| Compound | Symmetry | Theory | Monolayer IP [eV] | Electron affinity (EA) of a single layer [eV] | Monolayer thickness between outermost atomic centers [angstrom] | Strain ε of the layer when freed from the bulk [%] | Repeat distance per layer in the bulk [angstrom] | Minimum interlayer atom–atom distance [angstrom] |
|---|---|---|---|---|---|---|---|---|
| Li2PoBr6 | P-31m | r2SCAN+rVV10 | 7.59 | 4.23 | 3.13 | 0.0 | 6.30 | 3.87 |